Calculated properties

We ran SOGGA on a Cl-for-Se substitution (site 2 of 2) in Y8GaP3Se4 (space group No. 166) (site fraction 1/8) (remark: doubtful: it includes the strain energy of another functional's geometry) and found that its substitution energy E_sub is 0.65 eV. When an Au-for-Cd substitution in Y2CdGe2 (space group No. 127) (site fraction 1/6) is calculated with DFT-PBEsol, the substitution energy E_sub is -0.32 eV. We ran hybrid DFT (HSE06) on a vanadium-for-Cd substitution in stannite-type Cu2CdSiTe4 (site fraction 1/4) (remark: doubtful: it includes the strain energy of another functional's geometry) and found that its substitution energy E_sub is 0.43 eV. When an As-for-Si substitution in BaAu3Si (space group No. 11) (site fraction 1/6) is calculated with DFT (r2SCAN), the substitution energy E_sub is 0.19 eV. We ran OFR2 on Al substituting for Ti in anti-CdI2-type Ti2O (space group P-3m1) (1 in 18) (remark: doubtful: it includes the strain energy of another functional's geometry) and found that its substitution energy E_sub is 0.93 eV. We ran OFR2 on a Cd-for-Nb substitution (site 1 of 3) in BaNb7O9 (space group No. 123) (site fraction 1/14) (remark: doubtful: it includes the strain energy of another functional's geometry) and found that its substitution energy E_sub is 2.85 eV. When Li substituting for Pt in L12 FePt3 (space group Pm-3m) (1 in 24) is calculated with DFT (r2SCAN) (remark: not the ground state), the substitution energy E_sub is -0.54 eV. We ran WC on Re substituting for Ir in IrO2 (space group P42/mnm) (1 in 8) (remark: doubtful: it includes the strain energy of another functional's geometry) and found that its substitution energy E_sub is -1.85 eV. We ran PET-OMAD-S (machine-learned potential) on a Li-for-Ag substitution in Sr2AgGa3Al4 (space group No. 115) (site fraction 1/4) and found that its substitution energy E_sub is 0.17 eV. We ran DFT (LDA) on a Si-for-C substitution in orthorhombic tungsten hemicarbide (site fraction 1/8) (remark: doubtful: it includes the strain energy of another functional's geometry) and found that its substitution energy E_sub is 3.63 eV. We ran hybrid DFT (HSE06) on a Li-for-Hg substitution in Mg3Cd2HgS6 (space group No. 156) (site fraction 1/4) (remark: doubtful: it includes the strain energy of another functional's geometry) and found that its substitution energy E_sub is -0.51 eV. We ran WC on a Pd-for-Ag substitution in La4AgZn3 (space group No. 123) (site fraction 1/4) (remark: doubtful: it includes the strain energy of another functional's geometry) and found that its substitution energy E_sub is -1.01 eV. When a Zr-for-Fe substitution in awaruite (Ni3Fe) (site fraction 1/8) is calculated with r2SCAN+rVV10, the substitution energy E_sub is -0.31 eV. We ran PET-OMat-S (machine-learned potential) on a W-for-Al substitution in aluminium antimonide (site fraction 1/27) and found that its substitution energy E_sub is 3.88 eV. When a Cu-for-Zn substitution in V2Ir3Zn (space group No. 123) (site fraction 1/4) is calculated with rev-vdW-DF2 (remark: doubtful: it includes the strain energy of another functional's geometry), the substitution energy E_sub is 0.66 eV. When an Al-for-Hg substitution in mercuric tungstate (space group No. 15) (site fraction 1/4) is calculated with r2SCAN+D3(BJ), the substitution energy E_sub is -4.05 eV. When Ag substituting for Ru in RuB (space group P-6m2) (1 in 18) is calculated with AM05 (remark: doubtful: it includes the strain energy of another functional's geometry), the substitution energy E_sub is 3.62 eV. We ran DFT (r2SCAN) on a Ta-for-Sc substitution (13-fold site) in Sc3Ge2 (space group No. 148) (site fraction 1/18) and found that its substitution energy E_sub is 1.40 eV. When Pt substituting for Ni in HfCoNiSi3 (space group R3m) (1 in 4) is calculated with hybrid DFT (HSE06), the substitution energy E_sub is -1.01 eV. When a Cd-for-Hg substitution (site 1 of 2) in Hg3ZnTe4 (space group No. 121) (site fraction 1/12) is calculated with SCAN (remark: doubtful: it includes the strain energy of another functional's geometry), the substitution energy E_sub is -0.65 eV. When Cl substituting for I (site 2 of 4) in CdI3 (space group C2) (1 in 36) is calculated with r2SCAN+D3(BJ) (remark: doubtful: it includes the strain energy of another functional's geometry), the substitution energy E_sub is 0.28 eV. We ran DFT (r2SCAN) on Mg substituting for In in RuIn2 (space group P4/mmm) (1 in 16) and found that its substitution energy E_sub is -0.05 eV. We ran DFT-PBEsol on a Ti-for-Sn substitution in Zn2SnSe4 (space group No. 121) (site fraction 1/5) and found that its substitution energy E_sub is -1.35 eV. When a Pb-for-Ga substitution (next to 8 Ga and 4 Mn) in Mn2Ga3 (space group No. 83) (site fraction 1/18) is calculated with DFT-PBEsol, the substitution energy E_sub is 2.42 eV.